First-principles data

compound  space group  system  method  remark  result
zinc oxide  -  point defect H_i, charge +1  HSE06  its small supercell probably lowers the symmetry; rough, as an atom is too loosely held to be harmonic  stretching force constant between H and O (the nearest O) 50.9 eV/Å²; stretching force constant between H and Zn (the nearest Zn) 1.0 eV/Å²; stretching force constant between H and Zn (the 2nd to 4th nearest Zn) 1.0 eV/Å²
amorphous SiO2 surface at a coverage of 4.1 OH per nm²  -  O atom (in a molecule with no bond to the surface; bonded to H and C; donating an H bond to O) of intact adsorbed tBuCOOH, coverage 0.69 per nm²  r2SCAN+rVV10  one small patch, and a learned potential made the glass; the surface is metastable, as it has a lower form  bond length O-H 0.98 Å; bond length O-C 1.32 Å; hydrogen-bond length from H to its acceptor (donated to O) 1.83 Å; height above the adsorbate-free surface's top heavy atom -0.5 Å
the reaction MoCp2Cl2* + SiH3* → MoCp2Cl* + SiH3Cl* on Mo(110)  -  -  rev-vdW-DF2  this method puts whole depositions too far uphill  reaction energy (each species adsorbed separately) -2.30 eV
pentatitanium trisilicide  P6_3/mcm  Zn in solid solution, rich limits set by the pure elements or spontaneous vacancies, ignoring other compounds  PBEsol on r2SCAN geometries  the same calculation in r2SCAN missed its lab check  equilibrium activation energy of diffusion by Ti vacancies, from its most stable site (Ti-rich) 7.33 eV; equilibrium activation energy of diffusion by Ti vacancies, from its most stable site (Si-rich) 3.97 eV
0.25 ML O(hcp)/Ru(0001)-(2×2)  -  B atom (bonded to 3 F, and to O of the surface) of intact adsorbed BF3, coverage 0.99 per nm²  PBEsol ΔSCF on r2SCAN+rVV10 geometries  not checked against measurements  core-level B 1s binding-energy shift (relative to B bonded to 3 F in gaseous BF3, after adding the adsorbate-free surface's work function) -4.31 eV
Ta4N3  I4/mmm  Al migration by the vacancy mechanism, an ordered alloy, on Ta's site, paired with a vacancy of Ta  PBEsol on r2SCAN geometries  not checked against measurements  solute-vacancy binding energy (positive if they attract) 0.12 eV
dissociative ionization of gaseous TaHF2 into TaF2 + H⁺ + 2 e⁻ by electron impact  -  -  r2SCAN-D4//ωB97X-D3(BJ)  not checked against measurements; a ground state's spin is unsure  thermochemical threshold energy at 0 K 16.74 eV
tetragonal (P42/nmc) HfO2 with Gd on 12.5% of the cation sites and compensating vacancies on 3.12% of the O sites  -  clamped to the polar phase's (001) plane at +2% biaxial strain, in its own lowest orientation, one quasi-random Hf28Gd4O62 cell  r2SCAN+rVV10  the tetragonal cell is distorted, and is tetragonal only on average  mean Bader charge of Gd 2.21 e; mean Bader charge of Hf 2.72 e; mean Bader charge of O -1.37 e
surface-hydroxylated m-HfO2(-111) (2.3 OH_t and 2.3 OH_br per nm²)  -  S atom (bonded to H and C, and to Hf of the surface; donating an H bond to O) of intact adsorbed HexSH, coverage 0.76 per nm²  r2SCAN on r2SCAN+rVV10 geometries  -  Bader charge of S (ground state) -0.19 e; Bader charge of S (with the core hole, counting its charge) -0.14 e; adsorbate's gain of Bader electrons with the core hole (which overstates the charge transfer) 0.20
HF adsorption complex on hydroxylated α-Al2O3(0001) (5.1 terminal OH/nm², 5.1 bridging OH/nm²)  -  coverage 0.73 per nm², intact  RPBE-D3//r2SCAN+rVV10  not checked against measurements; at best metastable, as a reacted form is lower in r2SCAN+rVV10  adsorption energy (negative if bound) -0.73 eV
Nb(110) bearing 4.9 terrace Cl per nm²  -  etch step *NbOCl2 + *Cl → NbOCl3(g) (the Nb is an adatom, and takes Cl from the terrace), 1.23 nm² cell  RPBE//r2SCAN+rVV10  not checked against measurements  reverse barrier (from the adsorbed products) 0.25 eV; overall barrier (largest rise from any state to a later one, desorption included) 2.11 eV
HexSH adsorbed on amorphous Si2N2O with 1.7 NH2, 3.4 OH and 3.4 NH per nm²  -  coverage 0.85 per nm², intact  RPBE-D3//r2SCAN+rVV10  not checked against measurements; one small patch, and a learned potential made the glass; the surface is metastable, as it has a lower form  adsorption energy (negative if bound) -0.78 eV
polar o-HfO2 with 3.12% of the cations replaced by Mn and 1.56% of the O sites left vacant as compensation  -  stress-free, one quasi-random Hf31MnO63 cell, uniform polarization reversal with oxygen crossing the cation planes, through Pbcm  r2SCAN+rVV10  not checked against measurements  switching barrier 161.0 meV per formula unit; energy of the reversed state relative to the start, with the dopants left in place 0.0 meV per formula unit; spontaneous polarization (half the charge switched along c) 66.5 μC/cm²
gas-phase dissociative ionization e⁻ + CoCl2(SMe2) → CoCl(SMe2)⁺ + Cl + 2 e⁻  -  -  B2GP-PLYP-D3(BJ)//ωB97X-D3(BJ)  not checked against measurements  thermochemical threshold energy at 0 K 10.83 eV
gas-phase dissociation n-C4H10 → C2H5 + C2H5  -  parent molecule: butane  ωB97M-V//ωB97X-D3(BJ)  not checked against measurements  bond dissociation energy at 0 K 3.69 eV
a-InGaZnO (In:Ga:Zn = 2:3:1)  -  O atom (bonded to 3 Ga at 1.89 to 1.95 Å), defect-free, quenched sample 2  HSE06 on r2SCAN geometries  such values missed their lab check; a learned potential made the glass  quadrupole coupling C_Q of ¹⁷O 4.98 MHz
ferroelectric t-PbZr0.5Ti0.5O3(001) (P4mm) between (001)-oriented aluminum plates with no voltage across them  -  17 cation planes thick, ending in (Zr,Ti)O2, ordered alloy, fcc Al strained to fit the film, abrupt single-domain model  r2SCAN+rVV10  the same calculation in HSE06 missed its lab check; carriers spilled into the film in r2SCAN+rVV10, so barriers and fields reflect a pinned band edge, not the interface  electron barrier (interface that the polarization points away from) -0.24 eV; electron barrier (interface that the polarization points toward) 0.67 eV; hole barrier (interface that the polarization points away from) 3.04 eV; hole barrier (interface that the polarization points toward) 2.13 eV
Hf0.5Zr0.5O2 in the tetragonal P42/nmc structure with Al replacing 12.5% of the cations, charge-balanced by vacancies on 3.12% of the O sites  -  stress-free, one quasi-random Hf14Zr14Al4O62 cell  PBEsol  not checked against measurements; the tetragonal cell is distorted, and is tetragonal only on average  shortest edge of the pseudocubic cell 5.026 Å; middle edge of the pseudocubic cell 5.055 Å; longest edge of the pseudocubic cell 5.129 Å
a-InGaZnO4 cooled at a rate of 3 × 10¹² K/s  -  O atom (bonded to 1 In and 3 Zn at 1.93 to 2.15 Å), defect-free, quenched sample 5  r2SCAN  such values missed their lab check; a learned potential made the glass  quadrupole coupling C_Q of ¹⁷O -2.96 MHz; field-gradient asymmetry η 0.35
a-InGaZnO (In:Ga:Zn = 4:2:3)  -  In atom (bonded to 5 O at 2.06 to 2.26 Å), defect-free, quenched sample 3  LAK on r2SCAN geometries  such values missed their lab check, which had only other elements; a learned potential made the glass  quadrupole coupling C_Q of ¹¹⁵In -204 MHz
Cu2O(100) with 5.6 bridging OH per nm² (a model of copper's native oxide), carrying the product of RuCp2 → C10H9Ru* + H* (by C-H scission, and then H2O leaves to the gas, taking the surface's OH with it)  -  H2 adsorbed, 1.43 nm² cell  transition-state theory on rev-vdW-DF2//r2SCAN+rVV10  not checked against measurements; the precursor's own reaction is doubtful  log10 of the rate constant of molecular desorption in s⁻¹ (150 °C) 12.7; log10 of the rate constant of molecular desorption in s⁻¹ (250 °C) 12.7; log10 of the rate constant of molecular desorption in s⁻¹ (350 °C) 12.6; log10 of the rate constant of molecular desorption in s⁻¹ (450 °C) 12.6
F impurity at the coincidence-matched Ir(111)/Ta(110) (bcc) heterointerface  -  most stable site, one solute atom per 0.77 nm², matched at 6:5 surface cells, rotated by 19.5°, Ta strained by 0.8% and -1.3%  r2SCAN  an idealized interface, with no sites tried inside the Ta  shortest F-Ta distance from the solute 2.06 Å; Bader charge of the F solute -0.87 e; Voronoi volume of the F solute 12.1 Å³
gas-phase dissociative electron attachment e⁻ + MgCl(OEt) → MgCl⁻ + OEt  -  -  B2GP-PLYP-D3(BJ)//ωB97X-D3(BJ)  not checked against measurements; a structure keeps a stray imaginary mode  thermochemical threshold energy at 0 K 2.55 eV
gas-phase dissociative ionization e⁻ + RuCpMe(CO)2 → RuCp(CO)2⁺ + CH3 + 2 e⁻  -  -  ωB97M-V//ωB97X-D3(BJ)  not checked against measurements  thermochemical threshold energy at 0 K 9.11 eV